Simulation summary

r2SCAN+rVV10 gives the reaction SiH2Cl* + H* → SiH2* + HCl(g) (elimination from an adsorbed fragment; the group's Cl leaves with the other site's H, and its Si atom bonds to that site) at the two atoms of one dimer (Si-SiH2Cl and Si-H) on otherwise H-terminated 3C-SiC(001)-(2×1) surface (1.52 nm² surface cell) (remark: not checked against measurements; other bonds change too) a ΔE_rxn (separated products) of 2.72 eV, a reaction energy to the adsorbed products, before desorption of 2.48 eV and an energy of desorption of the gaseous product of 0.24 eV.

optB88-vdW//rev-vdW-DF2 predicts that the elementary step cyclo[C(CH2O)CHCHCHCH]* → cyclo[C(CH2)CHCHCHCH]* + O* on the Rh(100) surface (remark: not checked against measurements) has a reaction energy relative to isolated adsorbed species, without coadsorbate interactions of -0.32 eV.

HSE06-D3(BJ)//r2SCAN+rVV10 gives the etch step (*O)SiF2(CH3) + HF(g) + NH3(g) → *OH + NH3(g) + SiF3(CH3)(g) (HF breaking the last Si-O back bond, with NH3 as the proton's relay) on α-cristobalite SiO2(101) with 4.9 single silanols per nm² (1.63 nm² cell) (remark: not checked against measurements) a reaction energy from separated reactants to separated products of 0.10 eV, an energy of the separated products relative to the separated reactants for the best site found of 0.03 eV, a reaction energy ΔE_r (free reactants to adsorbed products, desorption excluded) of -1.07 eV and a ΔE_des for removal of both gas-phase products of 1.16 eV.

r2SCAN+rVV10//rev-vdW-DF2 gives the reaction HCOOH* → HCO* + OH* on Mo(321) precovered with 7.2 Cl per nm² (1.11 nm² cell) (remark: not checked against measurements; the layer rearranges into a higher form than its reference, and a lower one may exist) a reaction energy relative to isolated adsorbed species, without coadsorbate interactions of -1.58 eV.

rev-vdW-DF2//r2SCAN+rVV10 gives the reaction I* + H* → HI(g) (recombinative desorption) at two top atoms that face each other across a trough (Ge-I and Ge-H) on hydrogen-passivated silicon (110) surface outside the reaction site (1.25 nm² surface cell) (remark: not checked against measurements) a ΔE_rxn (separated products) of 2.53 eV.

r2SCAN+rVV10 predicts that the etch step Br2(g) → 2 Br (each on 1 Si), with the surface's Si-Si and Si-Si and Si-Si parted, and Si-Si formed (Br2 breaking its Br-Br bond) on adsorbate-free Si(111) 2×2 reconstruction with adatoms and rest atoms (1.54 nm² surface cell) (remark: not checked against measurements) has a ΔE from the separated reactants to the product of -3.37 eV.

optB88-vdW//rev-vdW-DF2 predicts that the reaction H2O* + O* → 2 OH* on Ir(111) precovered with 9.7 O per nm² (surface cell area 1.03 nm²) (remark: not checked against measurements; the layer rearranges into a higher form than its reference, and a lower one may exist; the search may have missed a lower arrangement of the layer) has a reaction energy relative to isolated adsorbed species, without coadsorbate interactions of 0.08 eV.

r2SCAN+rVV10 gives the reaction Se-Se + H2 → Se-H + H-Se of one molecule with one Se-Se bond in amorphous GeSe2 (at one 2.35 Å bond picked as typical, with the attacked Se bonded to 1 Se and 1 Ge, and the leaving Se to 1 Se and 1 Ge at an angle of 94° to the bond) (remark: this method missed its lab check on reaction energies; a learned potential made the glass) an E(product) − E(empty glass) − E(free molecule) of -0.12 eV.

RPBE//rev-vdW-DF2 predicts that the surface step Al(CH3)2Cl* + NiCl2* → Al(CH3)2Cl2* + NiCl* on the Al/Ni-terminated (110) face of NiAl (remark: this method puts whole depositions too far uphill) has a reaction energy relative to isolated adsorbed species, without coadsorbate interactions of 0.00 eV.

RPBE//rev-vdW-DF2 predicts that the surface reaction Si(CH3)3(OH)_ads → Si(CH3)2(OH)_ads + CH3_ads over W(110) (remark: not checked against measurements) has a reaction energy relative to isolated adsorbed species, without coadsorbate interactions of -0.51 eV.

rev-vdW-DF2 predicts that the reaction HBr* → Br* + H* on Al-terminated γ-TiAl(110) precovered with 7.3 Br per nm² (surface cell area 1.37 nm²) (remark: not checked against measurements; the surface itself rearranges; an adsorbed state may be short-lived; the layer has a lower arrangement that the search missed; may include a further rebuilding of the surface) has a reaction energy relative to isolated adsorbed species, without coadsorbate interactions of -1.89 eV.

rev-vdW-DF2 predicts that CHCHCCH* → C2H2* + CHC* on Hf/N-terminated HfN(100) (remark: not checked against measurements) has a reaction energy relative to isolated adsorbed species, without coadsorbate interactions of 0.76 eV.

r2SCAN+rVV10 gives the etch step *TiF2 + *O + HF(g) + H2O(g) → *TiF2-F + *O-H + H2O(g), where F is shared with Ti (HF splitting its H-F bond over TiF2 and O, with H2O as the proton's relay) on fluorinated anatase TiO2(101), with 5.2 terminal F and 5.2 bridging F per nm² (1.16 nm² surface cell) (remark: not checked against measurements; the product is barely a minimum) an energy of the adsorbed products relative to the separated reactants, before desorption of -0.34 eV and a ΔE_des of the gaseous product of 0.76 eV.

PBE0-D3(BJ) on r2SCAN+rVV10 geometries gives the reaction In-O + HBr → In-Br + H-O of one molecule with one In-O bond in amorphous InGaZnO4 network (one representative site: d(In–O) = 2.08 Å, attacked In neighbors 6 O, leaving O neighbors 2 Ga + 2 In, ∠In–O–X = 104°, 122°, 131° from this bond) (remark: the same calculation in r2SCAN+rVV10 missed its lab check on reaction energies; a learned potential made the glass; other bonds change too; the search is unsure in glasses with a metal; the molecule falls apart with no barrier; the attacked bond doesn't fully break) an E(product) − E(empty glass) − E(free molecule) of 1.40 eV.

r2SCAN+rVV10//rev-vdW-DF2 gives the reaction AlF* + H* → Al* + HF* on Al/Ru-terminated RuAl(110) (remark: this method puts whole depositions too far uphill; the slab's lower magnetic state isn't used) a reaction energy relative to isolated adsorbed species, without coadsorbate interactions of 2.53 eV.

rev-vdW-DF2 gives the reaction SiBrI* → SiI* + Br* on Mo/Si-terminated tetragonal MoSi2(110) (remark: not checked against measurements) a reaction energy relative to isolated adsorbed species, without coadsorbate interactions of -0.15 eV.